First-principles data

Bi2ZrSnS6 in Cm by r2SCAN+rVV10 => E_form -0.84 eV per atom
SrNb in P-3m1 by DFT-r2SCAN => E_form 0.24 eV per atom
LaCu3O2(CO3) in P-1 by r2SCAN+rVV10 => E_form -1.68 eV per atom
SnS3 in P1 by r2SCAN+rVV10 => E_form -0.38 eV per atom
BaSiBi in C2/m by DFT-r2SCAN => E_form -0.65 eV per atom
LiMnOs3 in P-1 by DFT-r2SCAN => E_form 0.00 eV per atom
Sc2ZrRu in Cmcm by DFT-r2SCAN => E_form -0.33 eV per atom
CaPtGa2O5 in Cmcm by DFT-r2SCAN => E_form -1.99 eV per atom
Ni2Pd3 in P4/nmm by DFT-r2SCAN => E_form -0.01 eV per atom
ZrWO4 in C2/m by DFT-r2SCAN => E_form -2.78 eV per atom
TaVMn2 in Fm-3m by DFT-r2SCAN => E_form -0.09 eV per atom
Fe2RuO5 in P-3c1 by r2SCAN+U => E_form -1.47 eV per atom